r2SCAN + spin-orbit coupling run on tetragonal BaBi2Zn (I4/mmm) (remark: The undoped crystal's own electrons and holes change the coefficient by 10 μV/K or more up to 10²⁰ per cm³ at 300 K, up to 10²¹ at 600 K and up to 10²¹ at 900 K, and the second set's often at heavier doping and lower temperature too. Those values, of which some even have their sign reversed, hang on the overlap, and on giving electrons and holes the same relaxation time. r2SCAN can close a real gap. HSE06 gives these bands no gap) finished: electrical conductivity per relaxation time σ/τ of the undoped material at 300 K = 64 ×10¹⁸ per Ω m s, electrical conductivity per relaxation time σ/τ of the undoped material at 600 K = 90 ×10¹⁸ per Ω m s, electrical conductivity per relaxation time σ/τ of the undoped material at 900 K = 120 ×10¹⁸ per Ω m s